{"compound": "PbSn(BO3)2", "space_group": "No. 148", "method": "DFT-r2SCAN", "electrons' distance to the next band at their edge [eV]": 1.68, "holes' least distance to the next band, among the states near their edge [eV]": 0.61, "hole mass in the lightest direction [mₑ]": 1.66, "hole mass in the heaviest direction [mₑ]": 2.35, "distance from the holes' edge to the other spin's [eV]": 0.00, "holes' distance to the next band at their edge [eV]": 0.97}